DFT results

[r²SCAN+rVV10] Mg2SeI2 (space group R-3m), sheet, 2 layers: electron band mass = 0.31 m₀
[r²SCAN+rVV10] PtPdSi2(010) surface (space group P21/m), film thickness 5.3 Å: work function φ = 4.82 eV
[DFT-PBEsol] CdI2-type SiS2 (space group P-3m1), rhodium substitutional on silicon (RhSi), on 1 of 9 sublattice sites (remark: doubtful: it includes the strain energy of another functional's geometry): substitution energy E_sub = 0.44 eV
[DFT-PBEsol] Pt3Ag5 (space group P4/mmm), neutral Ag vacancy (site 1 of 3), 32-atom cell, Pt-rich: E_f = 0.90 eV
[DFT-HSE06] Hf2TaNbC4 (space group I4/mmm), silicon substitutional on carbon (SiC) (next to 4 Hf, 1 Nb and 1 Ta), on 1 of 16 sublattice sites: substitution energy E_sub = 4.04 eV
[DFT-HSE06] TiNb3CN3(11-20) surface (space group R3m), film thickness 7.7 Å: average DOS within approximately ±0.2 eV of the Fermi level = 0.261 states/eV per atom
[DFT-r2SCAN] Ba2AuSb (space group P4/mmm), neutral antimony self-interstitial (Sb(i)), 32-atom supercell, referenced to the pure elements (remark: doubtful): E_f = 0.37 eV
[SevenNet-0 (machine-learned potential)] La2ZnPtO6 (space group R-3): lowest optical phonon frequency at Γ (imaginary shown as negative) = 50.92 cm⁻¹
[BEEF-vdW] Pb4SeTe3 (space group Cmmm), neutral lead vacancy (VPb) (next to 2 Se and 4 Te), 32-atom supercell, referenced to the pure elements (remark: doubtful: it includes the strain energy of another functional's geometry): E_f = 2.10 eV
[DFT-PBEsol] ScZr3Ru4(10-10) surface (space group R-3m), film thickness 3.9 Å: average DOS within approximately ±0.2 eV of the Fermi level = 1.050 states/eV per atom
[DFT-HSE06] RuPt4Cu2Al (space group P4/mmm), neutral ruthenium antisite on the platinum site (RuPt), 32-atom supercell: average DOS within approximately ±0.4 eV of the Fermi level = 0.539 states/eV per atom
[DFT-PBEsol] MgCo2P2 (space group I4/mmm), indium substitutional on magnesium (InMg), on 1 of 5 sublattice sites: average DOS within approximately ±0.4 eV of the Fermi level = 0.593 states/eV per atom
[SevenNet-0 (machine-learned potential)] NbWNi2Ge2 (space group Pmn21): Debye temperature derived from elastic moduli = 256.5 K
[DFT-PBEsol] Nb5Co5RuPt (space group Imm2): average DOS within approximately ±0.4 eV of the Fermi level = 1.034 states/eV per atom, spin polarization around the Fermi energy = 1.97 %, maximum local spin moment = 0.475 μB
[BEEF-vdW] RuPtAl4 (space group R-3m), (11-20) surface, 6.2 Å film: work function φ = 4.53 eV
[HSE06+D3] HfZr4Se10 (space group C2/m), sheet, 1 layer: average nearest-neighbor distance = 2.678 Å, geometric thickness (center to center of the outermost atoms) = 3.145 Å, a-axis length = 3.778 Å, b = 32.67 Å
[HSEsol+SOC] MgTaRh2 (space group P4/mmm): average DOS within approximately ±0.2 eV of the Fermi level = 0.495 states/eV per atom, Fermi-surface average of v_F = 4.738 10⁵ m/s
[DFT-HSE06] TaPtCuZn (space group F-43m), (110) surface, 4.3 Å film (remark: doubtful: it includes the strain energy of another functional's geometry): surface energy per unit area = 1.85 J/m²
[DFT-PBEsol] UPd2S4 (space group C2/c), neutral sulfur antisite on the palladium site (SPd), 28-atom supercell: net spin magnetization integrated over the cell = 7.999 μB, maximum local spin moment = 1.847 μB
[vdW-DF2] MnNi3Ga2(10-10) surface (space group P-3m1), film thickness 10.5 Å (remark: doubtful: it includes the strain energy of another functional's geometry): surface energy per unit area = 0.96 J/m²
[DFT-r2SCAN] MnWO4 (space group Cmcm), neutral Mn vacancy, 36-atom cell (remark: not the ground state): net spin magnetization integrated over the cell = 23 μB, maximum local spin moment = 4.184 μB
[DFT-r2SCAN] LaPt2Ni3 (space group P6/mmm): mean atomic volume = 16.2 Å³/atom
[DFT-HSE06] Cd5S2Se3 (space group I-4m2): a-axis length = 4.274 Å, lattice constant c = 30.15 Å, mass per unit volume = 5.204 g cm⁻³, average nearest-neighbor distance = 2.607 Å, closest atom–atom distance = 2.563 Å
[DFT (LDA)] Al4P3As(11-20) surface (space group P3m1), film thickness 5.8 Å: ionization potential = 5.84 eV